Simulation summary

## AlGa2Sb2As (space group Imm2, #44)
DFT-HSE06 results
remark: doubtful: it includes the strain energy of another functional's geometry
formation energy per atom: -0.34 eV per atom

## SnCdAu2S4 (space group I-42m, #121)
TPSS results
remark: doubtful: it includes the strain energy of another functional's geometry
formation energy per atom: -0.13 eV per atom

## NiMg5 (space group P4/mmm, #123)
DFT (LDA) results
formation energy per atom: -0.04 eV per atom

## Pt3Sc4 (space group R-3m, #166)
DFT-r2SCAN results
formation energy per atom: -1.22 eV per atom

## Ti2HfZn3N6 (space group C2/m, #12)
LAK results
remark: doubtful: it includes the strain energy of another functional's geometry
formation energy per atom: -0.98 eV per atom

## Cu3Ti (space group Pm-3m, #221)
DFT (LDA) results
remark: doubtful
formation energy per atom: 0.13 eV per atom

## Si3CGe2 (space group I-4m2)
DFT-HSE06 results
formation energy per atom: 0.31 eV per atom

## Al2PtRh (space group I4/mmm, #139)
DFT-r2SCAN results
formation energy per atom: -1.08 eV per atom

## MgZn3S4 (space group P-43m)
PET-OMat-S (machine-learned potential) results
formation energy per atom: -0.96 eV per atom

## Pt6Co2FeHf3 (space group C2/m, #12)
DFT-PBEsol results
remark: doubtful: it relaxed to a cell whose proportions differ from the given one's by over 8%
formation energy per atom: -0.81 eV per atom

## BeBa3N2Se (space group P4/mmm, #123)
MACE-MPA-0 (machine-learned potential) results
formation energy per atom: -0.85 eV per atom

## Sc4As3S (space group Cmmm)
vdW-DF-C09 results
remark: doubtful: it includes the strain energy of another functional's geometry
formation energy per atom: -1.69 eV per atom

## Ga6P3As2Sb (space group P-4m2, #115)
DFT-r2SCAN results
formation energy per atom: -0.42 eV per atom

## Nb3SeS8 (space group C2/m, #12)
rSCAN results
remark: doubtful: it includes the strain energy of another functional's geometry
formation energy per atom: -0.73 eV per atom

## Hg4ZnSe2Te3 (space group Imm2)
DFT-r2SCAN results
formation energy per atom: -0.29 eV per atom

## LuZnRbBr6 (space group P312, #149)
DFT-PBEsol results
formation energy per atom: -1.62 eV per atom